formula  symmetry  case  functional  remark  valence band maximum below the vacuum level [eV]
ScSbSeSTe  -  sheet  LDA  doubtful  6.41
M'-YTaO4 (010)  P2/c  film 5.4 angstroms in thickness  PBE  -  7.53
SnSi5  I-4m2  (100) surface, 5.9 Å film, hydrogen-capped  LDA  -  4.63
wurtzite CdO  P63mc  (10-10) surface, 15.7 Å film  PBEsol  -  5.67
PbSbO2Cl (100)  Cmcm  film 11.4 angstroms in thickness  PBE  -  6.10
SnSi2  I41/amd  (100) surface, 6.1 Å film, hydrogen-capped  RPBE  -  4.37
Cd5STe4 (11-20)  R3m  film 4.5 angstroms in thickness  LDA  -  5.60
Li3LaPSb  P3m1  (11-20) surface, 8.9 Å film  PBE  -  3.83
NaCl-type SrS (001)  -  film 11.8 angstroms in thickness  r2SCAN  -  4.70
CuPt-type InAlP2 (11-20)  -  film 8.0 angstroms in thickness  rSCAN  -  5.84
Pb4SnSe5 (100)  I4/mmm  film 4.3 angstroms in thickness  r2SCAN+rVV10  -  4.82
CrPS4  C2/m  two-dimensional crystal, N = 2 layers  rev-vdW-DF2  -  5.84
In2AlSb2As (100)  Imm2  film 6.6 angstroms in thickness  HSE06  -  5.06
Si-I (001)  -  10.9 Å thick hydrogen-passivated film  PBE  -  5.02
MoTe2  -  sheet  PW91  -  4.85
A-type Y2O3  P-3m1  (11-20) surface, 11.0 Å film  PBE  -  4.31